Simulation summary

crystal; space group; system; experimental value; functional; remark; result
ThZr2O6; P-31m; -; -; r²SCAN; -; net spin moment 0.00 μB/atom
FHfLaMgO5Sr; P2_1; -; -; HSE; -; "calculated minimum vertical gap between the valence and conduction bands 6.40 eV; density 6.60 g/cm3; energy relative to the most stable decomposition products 85 meV atom⁻¹"
AlCoF6; Fm-3m; (111) surface plane; -; r²SCAN; may be polar; specific surface energy 0.77 J/m^2
Bi3CoNi2O8; Pmc2_1; -; -; r²SCAN+U; -; bulk elastic modulus 88 GPa
AsBi; R3c; -; -; r²SCAN+rVV10; -; net spin moment 0.00 μB/atom
CLa2N2O2; P-3m1; -; -; HSE; -; calculated bandgap energy 5.09 eV
Ac4Co3MoO12; P2_1/c; -; -; r²SCAN+U; -; "density 8.54 g/cm3; energy relative to the most stable decomposition products -4 meV atom⁻¹"
B5S3Se2; R-3m; -; -; HSE; -; calculated minimum vertical gap between the valence and conduction bands 3.60 eV
AsF10K2Sb; P1; -; -; r²SCAN+rVV10; -; "self-trapping energy of the hole polaron 1.59 eV; position of the hole polaron level relative to the valence band edge 3.31 eV"
Mo2P; Pnma; (210) surface plane; -; RPBE; -; energy of nitrogen adsorption with the revised Perdew–Burke–Ernzerhof (RPBE) functional -1.61 eV
CsLa3P2Se2; R-3m; -; -; HSE; -; average volume per atom 31.7 Å³ per atom
C46W33; P321; -; -; r²SCAN; -; net spin moment 0.00 μB/atom
AlSc3; P4/mmm; -; -; r²SCAN; -; "largest atomic magnetic moment 0.72 Bohr magnetons; μ_0M_s 0.00 T; absolute spin polarisation at the Fermi level 0.00 %; energy advantage of parallel spin alignment over the best alternative arrangement -5 meV per magnetic atom"
B2AsP; Pca21; -; -; r²SCAN; -; net spin moment 0.00 μB/atom
B4Co4MgZn; P2/c; -; -; r²SCAN; -; enthalpy of formation -0.18 eV/atom
PtTa2; P4/nmm; -; -; r²SCAN; -; "density 17.97 g/cm3; energy relative to the most stable decomposition products 66 meV atom⁻¹; cohesive energy Ec 7.67 eV/atom; density of states at the Fermi level 0.78 per eV per atom"
Ni6P2S; P-62m; (10-11) surface, no spin; -; r²SCAN+rVV10; -; work function φ 5.10 eV
Rh3Ta4; P6/mmm; -; -; r²SCAN; -; average volume per atom 16.2 Å³ per atom
F5H6MgN3SrZn2; P1; -; -; r²SCAN; -; "self-trapping energy of the hole polaron 1.76 eV; position of the hole polaron level relative to the valence band edge 3.58 eV"
La2PtSe2; Pnma; -; -; HSE; -; calculated bandgap energy 0.85 eV
TaW3; C2/m; -; -; r²SCAN; -; bulk elastic modulus 290 GPa
C12Hf6O6Rb2Ti9; P-31m; face: (1 1 -4); -; r²SCAN; -; contribution of {11−4} faces to the surface area of the equilibrium morphology 31 %
K2PbSnBr2Cl4; P21/m; -; -; G0W0 with spin-orbit coupling; -; calculated bandgap energy 4.36 eV
NiAs-type MgSe; -; -; "MgSe (zinc blende, F-43m): band gap = 4.05 eV (300 K); MgSe (zincblende, F-43m): band gap = 4.0 eV"; HSE; -; "calculated minimum vertical gap between the valence and conduction bands 3.42 eV; calculated SOC-corrected band gap 3.21 eV"